Relaxed structures from a DFT study of these cases:
- B on Si's site with added H near the interface of pseudomorphic Si0.75Ge0.25 on Si(001)
- B on Si's site near the interface of pseudomorphic Si0.75Ge0.25 on Si(001)

They can include metastable forms and reference structures, such as a clean host or a free molecule. Learned potentials proposed many of the starting structures, and made any amorphous part.

A periodic cell (BGe30HSi209, charge -1, net moment 1 μB), relaxed in r2SCAN:
241
Lattice="12.174 0 0 0 12.174 0 0 0 32.9198" pbc="T T T"
Si 7.917 0.601 0.685
Si 11.566 1.856 0.689
Si 3.041 3.035 0.707
Si 6.683 4.289 0.687
Ge 10.346 5.477 0.711
Si 1.832 6.687 0.705
Si 5.472 7.928 0.701
Ge 9.123 9.137 0.71
Ge 0.631 10.312 0.687
Si 4.271 11.568 0.711
Ge 0.014 0.027 2.087
Si 3.66 1.218 2.08
Ge 7.311 2.445 2.083
Si 10.97 3.635 2.105
Si 2.409 4.853 2.061
Si 6.107 6.111 2.054
Si 9.752 7.311 2.119
Si 1.232 8.483 2.107
Si 4.858 9.741 2.086
Si 8.474 10.98 2.087
Ge 4.25 5.499 3.441
Si 7.912 6.712 3.44
Si 1.864 0.613 3.47
Si 5.47 1.799 3.464
Si 9.164 3.031 3.479
Si 0.604 4.277 3.462
Si 11.582 7.897 3.478
Si 3.041 9.138 3.468
Si 6.672 10.354 3.463
Ge 10.308 11.57 3.499
Si 6.088 0.005 4.845
Si 3.612 7.321 4.846
Si 7.295 8.518 4.796
Si 10.973 9.711 4.834
Si 2.466 10.976 4.829
Si 9.72 1.245 4.899
Ge 1.209 2.437 4.874
Ge 4.869 3.628 4.881
Ge 8.531 4.879 4.858
Si 0.004 6.079 4.861
Si 7.887 0.641 6.231
Si 1.822 6.684 6.232
Ge 5.479 7.886 6.214
Ge 9.134 9.082 6.21
Ge 0.619 10.369 6.23
Si 4.261 11.616 6.209
Si 11.534 1.827 6.279
Si 3.03 3.051 6.291
Si 6.706 4.254 6.27
Si 10.381 5.466 6.258
Si 3.654 1.226 7.63
Si 7.301 2.44 7.631
Si 10.954 3.652 7.649
Si 2.427 4.879 7.634
Si 6.077 6.053 7.635
Si 9.72 7.25 7.628
Si 1.208 8.5 7.593
Ge 4.881 9.787 7.611
Ge 8.536 10.977 7.624
Si -0.001 0.028 7.653
Si 1.833 0.629 9.004
Si 5.474 1.854 8.994
Si 9.121 3.033 9.011
Si 0.61 4.267 9.013
Si 4.258 5.445 9.003
Si 7.901 6.65 8.986
Ge 11.553 7.915 9.012
Ge 3.004 9.143 9.012
Si 6.709 10.357 9.016
Si 10.374 11.576 9.034
Ge 6.114 0.029 10.395
Si 9.729 1.213 10.381
Si 1.248 2.453 10.374
Si 4.861 3.644 10.399
Si 8.479 4.847 10.373
Si 0.02 6.076 10.398
Ge 3.655 7.269 10.423
Ge 7.309 8.503 10.39
Si 10.949 9.761 10.422
Si 2.378 10.984 10.39
Si 7.95 0.633 11.806
Ge 11.585 1.798 11.761
Si 3.039 3.05 11.778
Si 6.678 4.261 11.775
Ge 10.315 5.511 11.752
Si 1.803 6.673 11.807
Si 5.494 7.874 11.812
Si 9.133 9.158 11.791
Si 0.605 10.339 11.782
Ge 4.222 11.572 11.784
Si 7.323 2.462 13.149
Si 1.23 8.522 13.144
Si 3.604 1.232 13.169
Ge 10.95 3.66 13.193
Si 2.44 4.864 13.165
Si 6.08 6.067 13.186
Si 9.694 7.339 13.16
Ge 4.879 9.705 13.211
Si 8.523 10.969 13.166
Si 0.005 12.131 13.175
Si 1.819 0.556 14.541
Ge 5.474 1.827 14.537
Si 0.64 4.259 14.538
Si 7.899 6.705 14.547
Ge 11.547 7.945 14.536
Si 10.347 11.55 14.527
Si 9.091 3.091 14.568
Si 4.241 5.487 14.559
Si 3.011 9.1 14.575
Si 6.737 10.348 14.578
Ge 9.71 1.218 15.912
Ge 1.226 2.413 15.923
Si 4.873 3.68 15.928
Si 8.525 4.916 15.949
Si 7.327 8.516 15.943
Si 10.936 9.776 15.946
Si 2.406 10.92 15.936
Si 6.076 12.147 15.936
Ge 0.016 6.067 15.951
Si 3.619 7.298 15.956
Si 7.874 0.59 17.31
Si 11.55 1.819 17.311
Si 3.077 3.05 17.298
Si 6.695 4.282 17.289
Si 5.474 7.916 17.278
Si 9.156 9.097 17.328
Si 0.592 10.308 17.327
Si 4.239 11.543 17.282
Si 10.33 5.525 17.352
Si 1.81 6.735 17.375
Si 3.65 1.208 18.643
Si 7.292 2.44 18.645
Si 10.932 3.648 18.639
Si 12.154 12.161 18.649
Si 2.434 4.86 18.657
Si 6.11 6.108 18.658
Si 4.817 9.715 18.654
Si 8.505 10.938 18.651
Si 9.929 7.384 18.792
Si 0.996 8.47 18.797
Si 1.81 0.617 20
Si 5.471 1.824 20.006
Si 9.125 3.023 20.007
Si 0.574 4.277 19.987
Si 4.264 5.497 20.016
Si 7.977 6.719 19.985
B 11.529 7.957 19.973
Si 2.958 9.11 19.998
Si 6.669 10.325 20.003
Si 10.352 11.495 20.016
H 1.493 6.476 20.398
Si 0.04 6.346 21.112
Si 11.015 9.542 21.201
Si 9.747 1.18 21.352
Si 1.201 2.457 21.355
Si 4.877 3.662 21.361
Si 8.546 4.879 21.351
Si 3.647 7.325 21.386
Si 7.319 8.513 21.367
Si 2.428 10.959 21.361
Si 6.087 12.166 21.359
Si 7.919 0.599 22.715
Si 11.562 1.821 22.714
Si 3.038 3.057 22.711
Si 6.714 4.267 22.714
Si 10.411 5.515 22.653
Si 1.8 6.735 22.727
Si 5.491 7.921 22.719
Si 9.187 9.124 22.664
Si 0.57 10.314 22.659
Si 4.257 11.57 22.716
Si 10.972 3.679 24.039
Si 9.756 7.304 24.048
Si 8.55 10.937 24.05
Si 12.166 12.147 24.044
Si 3.65 1.226 24.07
Si 7.313 2.434 24.069
Si 2.414 4.886 24.063
Si 6.094 6.091 24.074
Si 1.217 8.552 24.089
Si 4.879 9.746 24.077
Si 1.818 0.6 25.415
Si 5.481 1.83 25.428
Si 9.145 3.06 25.414
Si 0.607 4.262 25.433
Si 4.255 5.486 25.42
Si 7.931 6.695 25.423
Si 11.564 7.92 25.434
Si 3.052 9.144 25.439
Si 6.717 10.347 25.421
Si 10.353 11.567 25.43
Si 6.098 0 26.785
Si 9.749 1.23 26.784
Si 1.216 2.43 26.785
Si 4.868 3.658 26.785
Si 8.527 4.871 26.791
Si 0.001 6.092 26.794
Si 3.655 7.309 26.789
Si 7.317 8.521 26.787
Si 10.958 9.744 26.798
Si 2.442 10.967 26.797
Si 7.918 0.619 28.148
Si 3.045 3.043 28.148
Si 5.486 7.912 28.146
Si 11.57 1.831 28.158
Si 6.695 4.263 28.151
Si 10.349 5.478 28.157
Si 1.83 6.7 28.153
Si 9.133 9.137 28.16
Si 0.615 10.352 28.155
Si 4.271 11.572 28.154
Si 0.008 0.004 29.517
Si 3.659 1.225 29.52
Si 7.302 2.437 29.518
Si 10.96 3.656 29.526
Si 2.439 4.872 29.513
Si 6.084 6.087 29.514
Si 9.737 7.304 29.516
Si 1.225 8.527 29.518
Si 4.878 9.738 29.508
Si 8.524 10.967 29.518
Si 1.833 0.612 30.883
Si 5.479 1.832 30.892
Si 9.127 3.043 30.883
Si 0.619 4.266 30.882
Si 4.259 5.481 30.885
Si 7.906 6.699 30.875
Si 11.567 7.91 30.87
Si 3.058 9.128 30.878
Si 6.695 10.355 30.877
Si 10.354 11.576 30.877
Si 1.223 2.439 32.248
Si 8.498 4.869 32.233
Si 0.022 6.099 32.24
Si 7.278 8.52 32.235
Si 10.955 9.738 32.215
Si 2.476 10.963 32.233
Si 6.088 0 32.252
Si 9.744 1.221 32.253
Si 4.86 3.657 32.257
Si 3.653 7.306 32.258

A periodic cell (BGe30HSi209), relaxed in r2SCAN:
241
Lattice="12.174 0 0 0 12.174 0 0 0 32.9198" pbc="T T T"
Si 7.913 0.601 0.689
Si 11.56 1.857 0.694
Si 3.036 3.035 0.712
Si 6.678 4.289 0.691
Ge 10.341 5.478 0.716
Si 1.828 6.687 0.711
Si 5.469 7.929 0.707
Ge 9.12 9.137 0.714
Ge 0.627 10.312 0.692
Si 4.267 11.568 0.715
Ge 0.011 0.028 2.09
Si 3.658 1.217 2.083
Ge 7.308 2.445 2.085
Si 10.966 3.635 2.108
Si 2.406 4.853 2.065
Si 6.104 6.11 2.057
Si 9.749 7.311 2.121
Si 1.229 8.483 2.11
Si 4.856 9.741 2.089
Si 8.472 10.98 2.09
Ge 4.249 5.497 3.442
Si 7.91 6.71 3.441
Si 1.862 0.61 3.471
Si 5.469 1.797 3.465
Si 9.162 3.029 3.48
Si 0.602 4.275 3.463
Si 11.58 7.895 3.479
Si 3.04 9.136 3.469
Si 6.67 10.352 3.464
Ge 10.306 11.567 3.499
Si 6.088 0.002 4.844
Si 3.612 7.318 4.846
Si 7.294 8.515 4.796
Si 10.973 9.709 4.833
Si 2.465 10.973 4.829
Si 9.721 1.242 4.897
Ge 1.21 2.434 4.873
Ge 4.869 3.625 4.88
Ge 8.531 4.877 4.858
Si 0.004 6.077 4.861
Si 7.888 0.637 6.228
Si 1.823 6.68 6.23
Ge 5.48 7.881 6.211
Ge 9.135 9.077 6.208
Ge 0.62 10.364 6.228
Si 4.262 11.611 6.206
Si 11.536 1.822 6.276
Si 3.031 3.046 6.289
Si 6.707 4.249 6.268
Si 10.382 5.462 6.256
Si 0.002 0.023 7.649
Si 3.657 1.221 7.625
Si 7.304 2.435 7.626
Si 10.958 3.647 7.645
Si 2.429 4.874 7.63
Si 6.079 6.048 7.632
Si 9.722 7.245 7.624
Si 1.21 8.495 7.589
Ge 4.883 9.782 7.606
Ge 8.538 10.971 7.619
Si 1.837 0.622 8.998
Si 5.478 1.847 8.987
Si 9.126 3.025 9.004
Si 0.614 4.26 9.008
Si 4.262 5.438 8.998
Si 7.904 6.644 8.981
Ge 11.556 7.909 9.007
Ge 3.008 9.137 9.006
Si 6.711 10.35 9.008
Si 10.377 11.568 9.027
Ge 6.119 0.021 10.385
Si 9.733 1.204 10.373
Si 1.254 2.445 10.366
Si 4.867 3.635 10.392
Si 8.486 4.838 10.362
Si 0.026 6.069 10.39
Ge 3.66 7.263 10.415
Ge 7.314 8.497 10.384
Si 10.954 9.754 10.415
Si 2.384 10.977 10.384
Ge 11.592 1.786 11.749
Ge 10.321 5.501 11.741
Si 7.953 0.621 11.795
Si 3.046 3.038 11.769
Si 6.688 4.251 11.763
Si 1.81 6.664 11.797
Si 5.499 7.867 11.803
Si 9.139 9.151 11.783
Si 0.61 10.332 11.774
Ge 4.229 11.565 11.776
Si 7.325 2.447 13.135
Si 9.701 7.329 13.148
Si 1.24 8.514 13.132
Si 3.609 1.222 13.163
Ge 10.957 3.647 13.176
Si 2.451 4.853 13.151
Si 6.095 6.057 13.169
Ge 4.889 9.7 13.202
Si 8.53 10.961 13.158
Si 0.012 12.124 13.167
Si 1.824 0.545 14.537
Ge 5.479 1.819 14.53
Si 9.098 3.07 14.546
Si 0.65 4.242 14.517
Si 4.26 5.471 14.535
Si 7.909 6.697 14.537
Ge 11.557 7.934 14.519
Si 10.355 11.543 14.519
Si 3.021 9.094 14.561
Si 6.748 10.34 14.571
Ge 9.718 1.209 15.906
Ge 1.232 2.404 15.916
Si 4.879 3.672 15.921
Si 8.524 4.889 15.918
Ge 0.027 6.051 15.923
Si 3.654 7.287 15.919
Si 7.34 8.508 15.937
Si 10.945 9.763 15.93
Si 2.412 10.907 15.933
Si 6.082 12.14 15.926
Si 7.88 0.584 17.301
Si 11.558 1.81 17.306
Si 3.082 3.041 17.293
Si 6.704 4.272 17.278
Si 10.342 5.467 17.302
Si 1.854 6.693 17.315
Si 5.487 7.91 17.268
Si 9.176 9.084 17.322
Si 0.591 10.286 17.319
Si 4.246 11.539 17.272
Si 3.661 1.203 18.637
Si 7.301 2.436 18.64
Si 10.962 3.641 18.647
Si 2.461 4.859 18.649
Si 6.128 6.105 18.644
Si 4.826 9.714 18.64
Si 8.495 10.923 18.642
Si 0.006 12.152 18.642
Si 9.923 7.308 18.726
Si 1.073 8.42 18.726
B 11.653 7.66 19.807
Si 1.822 0.621 19.999
Si 5.477 1.828 20.004
Si 9.124 3.058 20.002
Si 0.612 4.284 19.995
Si 4.288 5.492 20.003
Si 7.986 6.716 19.985
Si 2.974 9.101 19.988
Si 6.661 10.335 20.003
Si 10.315 11.609 19.978
H 11.306 8.704 20.571
Si 12.136 6.211 21.201
Si 2.438 10.96 21.345
Si 6.082 0 21.361
Si 9.725 1.243 21.375
Si 1.213 2.454 21.357
Si 4.87 3.659 21.362
Si 8.518 4.885 21.363
Si 3.648 7.312 21.362
Si 7.296 8.514 21.35
Si 10.884 9.942 21.513
Si 7.901 0.616 22.726
Si 11.564 1.848 22.72
Si 3.037 3.058 22.718
Si 6.694 4.268 22.721
Si 10.379 5.52 22.657
Si 1.778 6.711 22.659
Si 5.475 7.915 22.72
Si 4.254 11.571 22.72
Si 9.081 9.129 22.761
Si 0.643 10.38 22.758
Si 12.166 0.035 24.101
Si 3.646 1.23 24.077
Si 7.3 2.446 24.085
Si 10.96 3.695 24.054
Si 2.406 4.897 24.051
Si 6.08 6.092 24.082
Si 9.745 7.295 24.079
Si 1.214 8.513 24.078
Si 4.867 9.744 24.078
Si 8.508 10.982 24.106
Si 5.471 1.835 25.441
Si 9.136 3.066 25.425
Si 0.604 4.277 25.435
Si 4.239 5.492 25.423
Si 7.91 6.698 25.439
Si 11.56 7.923 25.444
Si 3.039 9.136 25.437
Si 1.829 0.627 25.452
Si 6.681 10.356 25.455
Si 10.345 11.58 25.457
Si 6.077 0.013 26.809
Si 9.738 1.243 26.804
Si 1.212 2.455 26.806
Si 4.854 3.666 26.792
Si 8.516 4.874 26.803
Si 12.169 6.096 26.806
Si 3.646 7.312 26.798
Si 7.305 8.525 26.803
Si 10.954 9.748 26.809
Si 2.432 10.964 26.801
Si 7.907 0.623 28.162
Si 11.564 1.841 28.17
Si 3.041 3.056 28.166
Si 6.683 4.266 28.158
Si 10.341 5.482 28.165
Si 1.823 6.706 28.164
Si 5.475 7.915 28.157
Si 9.127 9.14 28.168
Si 0.609 10.357 28.166
Si 4.253 11.573 28.169
Si 0.002 0.01 29.525
Si 3.646 1.229 29.53
Si 7.291 2.442 29.527
Si 10.952 3.663 29.537
Si 2.433 4.881 29.527
Si 6.075 6.09 29.523
Si 9.731 7.308 29.524
Si 1.218 8.531 29.528
Si 4.87 9.74 29.519
Si 8.518 10.971 29.526
Si 1.824 0.616 30.893
Si 5.47 1.832 30.899
Si 9.119 3.046 30.889
Si 0.613 4.271 30.892
Si 4.254 5.485 30.897
Si 7.9 6.701 30.881
Si 11.561 7.913 30.878
Si 3.052 9.13 30.888
Si 6.69 10.356 30.884
Si 10.349 11.579 30.884
Si 8.492 4.872 32.239
Si 0.016 6.102 32.247
Si 7.274 8.521 32.241
Si 10.951 9.741 32.221
Si 2.47 10.965 32.24
Si 6.083 0.002 32.257
Si 9.738 1.224 32.258
Si 1.216 2.443 32.256
Si 4.854 3.658 32.264
Si 3.648 7.309 32.267

A periodic cell (BGe30HSi209, charge -1, net moment 1 μB), relaxed in r2SCAN:
241
Lattice="12.174 0 0 0 12.174 0 0 0 32.9198" pbc="T T T"
Si 7.917 0.6 0.69
Si 11.567 1.855 0.695
Si 3.04 3.034 0.711
Si 6.682 4.287 0.69
Ge 10.345 5.476 0.716
Si 1.83 6.686 0.71
Si 5.47 7.926 0.707
Ge 9.122 9.136 0.716
Ge 0.631 10.31 0.693
Si 4.271 11.566 0.716
Ge 0.015 0.027 2.091
Si 3.66 1.218 2.083
Ge 7.311 2.445 2.086
Si 10.97 3.635 2.108
Si 2.408 4.852 2.064
Si 6.106 6.11 2.058
Si 9.751 7.311 2.123
Si 1.231 8.482 2.111
Si 4.858 9.74 2.09
Si 8.474 10.98 2.091
Ge 4.249 5.502 3.443
Si 7.91 6.714 3.442
Si 1.864 0.615 3.472
Si 5.47 1.802 3.465
Si 9.163 3.034 3.48
Si 0.603 4.28 3.463
Si 11.58 7.899 3.481
Si 3.04 9.14 3.47
Si 6.671 10.357 3.466
Ge 10.307 11.573 3.501
Si 6.088 0.008 4.844
Si 3.612 7.324 4.846
Si 7.295 8.521 4.796
Si 10.973 9.715 4.835
Si 2.466 10.979 4.83
Si 9.72 1.249 4.898
Ge 1.209 2.44 4.874
Ge 4.869 3.631 4.881
Ge 8.531 4.883 4.858
Si 0.004 6.083 4.861
Si 7.887 0.648 6.229
Si 1.821 6.691 6.231
Ge 5.479 7.893 6.212
Ge 9.133 9.088 6.21
Ge 0.619 10.376 6.23
Si 4.26 11.623 6.208
Si 11.533 1.835 6.277
Si 3.029 3.057 6.289
Si 6.705 4.261 6.269
Si 10.38 5.473 6.258
Si 12.171 0.036 7.65
Si 3.654 1.234 7.626
Si 7.301 2.448 7.628
Si 10.954 3.66 7.646
Si 2.427 4.886 7.63
Si 6.078 6.061 7.633
Si 9.72 7.257 7.626
Si 1.208 8.507 7.59
Ge 4.881 9.795 7.608
Ge 8.536 10.984 7.622
Si 1.831 0.641 8.998
Si 5.473 1.865 8.988
Si 9.12 3.044 9.006
Si 0.61 4.278 9.007
Si 4.258 5.456 8.997
Si 7.901 6.66 8.983
Ge 11.553 7.926 9.009
Ge 3.004 9.154 9.007
Si 6.708 10.368 9.013
Si 10.372 11.587 9.031
Ge 6.114 0.041 10.388
Si 9.727 1.225 10.375
Si 1.249 2.466 10.366
Si 4.863 3.656 10.391
Si 8.479 4.857 10.367
Si 0.021 6.088 10.392
Ge 3.656 7.28 10.417
Ge 7.31 8.514 10.386
Si 10.949 9.773 10.418
Si 2.377 10.997 10.382
Ge 10.315 5.524 11.744
Si 7.947 0.65 11.799
Ge 11.586 1.814 11.751
Si 3.041 3.068 11.768
Si 6.678 4.274 11.768
Si 1.804 6.688 11.799
Si 5.494 7.886 11.805
Si 9.133 9.174 11.786
Si 0.605 10.355 11.776
Ge 4.218 11.59 11.774
Si 7.322 2.478 13.146
Si 1.233 8.537 13.133
Si 3.605 1.253 13.157
Ge 10.952 3.675 13.184
Si 2.443 4.88 13.157
Si 6.082 6.079 13.179
Si 9.693 7.353 13.151
Ge 4.875 9.723 13.195
Si 8.522 10.987 13.157
Si 0.007 12.151 13.164
Si 1.821 0.583 14.526
Ge 5.47 1.847 14.532
Si 0.643 4.276 14.526
Si 7.901 6.719 14.539
Ge 11.548 7.963 14.521
Si 10.347 11.577 14.515
Si 9.094 3.107 14.56
Si 4.243 5.502 14.55
Si 3.013 9.117 14.563
Si 6.729 10.371 14.558
Ge 9.713 1.24 15.911
Ge 1.227 2.435 15.917
Si 4.871 3.699 15.927
Si 8.529 4.929 15.941
Ge 0.016 6.085 15.937
Si 3.625 7.315 15.944
Si 7.311 8.537 15.915
Si 10.934 9.798 15.923
Si 2.417 10.948 15.913
Si 6.075 12.166 15.924
Si 7.871 0.612 17.299
Si 11.553 1.853 17.311
Si 3.073 3.07 17.3
Si 6.7 4.295 17.281
Si 10.338 5.545 17.341
Si 5.476 7.931 17.27
Si 9.132 9.143 17.286
Si 0.59 10.363 17.287
Si 4.242 11.561 17.273
Si 1.811 6.756 17.355
Si 12.157 0.016 18.642
Si 3.655 1.222 18.641
Si 7.296 2.457 18.64
Si 6.127 6.123 18.646
Si 4.822 9.732 18.643
Si 8.496 10.962 18.641
Si 10.941 3.682 18.65
Si 2.458 4.9 18.653
Si 9.887 7.428 18.725
Si 1.03 8.536 18.727
B 11.478 8.174 19.803
Si 1.827 0.597 19.996
Si 5.48 1.829 20.006
Si 9.129 3.04 20.008
Si 0.635 4.221 19.986
Si 4.294 5.494 20.009
Si 7.983 6.74 19.986
Si 2.966 9.121 19.987
Si 6.668 10.337 19.999
Si 10.339 11.547 19.996
H 11.82 7.137 20.568
Si 10.993 9.621 21.195
Si 8.518 4.881 21.346
Si 9.739 1.202 21.359
Si 1.226 2.412 21.37
Si 4.877 3.656 21.365
Si 3.653 7.319 21.35
Si 7.304 8.521 21.365
Si 2.437 10.948 21.365
Si 6.088 12.171 21.36
Si 0.079 5.88 21.529
Si 7.917 0.598 22.721
Si 11.564 1.81 22.72
Si 3.05 3.041 22.724
Si 6.705 4.261 22.722
Si 5.478 7.914 22.72
Si 9.179 9.121 22.658
Si 0.574 10.31 22.656
Si 4.263 11.563 22.72
Si 10.316 5.45 22.759
Si 1.876 6.698 22.765
Si 3.656 1.212 24.083
Si 7.31 2.428 24.079
Si 10.958 3.623 24.099
Si 2.449 4.85 24.104
Si 6.088 6.086 24.082
Si 9.74 7.317 24.074
Si 1.211 8.535 24.077
Si 4.875 9.739 24.081
Si 8.55 10.932 24.053
Si 12.167 12.135 24.052
Si 1.818 0.591 25.423
Si 5.484 1.82 25.442
Si 7.918 6.694 25.439
Si 11.568 7.907 25.441
Si 3.045 9.131 25.438
Si 6.716 10.336 25.426
Si 10.351 11.556 25.437
Si 9.127 3.028 25.457
Si 0.61 4.253 25.451
Si 4.276 5.469 25.457
Si 9.744 1.202 26.811
Si 1.218 2.418 26.799
Si 4.88 3.64 26.811
Si 8.522 4.864 26.804
Si 0.001 6.082 26.808
Si 3.653 7.303 26.799
Si 7.311 8.517 26.802
Si 10.96 9.734 26.804
Si 2.438 10.955 26.8
Si 6.099 12.161 26.793
Si 7.914 0.599 28.166
Si 11.57 1.821 28.169
Si 3.047 3.034 28.161
Si 6.7 4.253 28.171
Si 10.347 5.471 28.167
Si 1.83 6.694 28.164
Si 5.481 7.908 28.158
Si 9.134 9.127 28.167
Si 0.614 10.345 28.163
Si 4.268 11.561 28.158
Si 3.659 1.214 29.527
Si 7.306 2.426 29.531
Si 10.959 3.648 29.534
Si 2.439 4.865 29.521
Si 6.081 6.082 29.525
Si 9.736 7.297 29.524
Si 1.223 8.521 29.526
Si 4.875 9.733 29.519
Si 8.523 10.953 29.532
Si 0.008 12.17 29.527
Si 1.834 0.606 30.891
Si 5.479 1.825 30.9
Si 9.129 3.036 30.893
Si 0.618 4.262 30.889
Si 4.258 5.477 30.895
Si 7.904 6.695 30.884
Si 11.566 7.906 30.878
Si 3.056 9.124 30.887
Si 6.693 10.347 30.889
Si 10.354 11.57 30.886
Si 8.498 4.865 32.238
Si 0.021 6.095 32.246
Si 7.277 8.513 32.244
Si 10.955 9.733 32.223
Si 2.475 10.959 32.241
Si 9.746 1.216 32.261
Si 1.224 2.435 32.253
Si 4.86 3.652 32.262
Si 3.651 7.302 32.265
Si 6.089 12.169 32.259
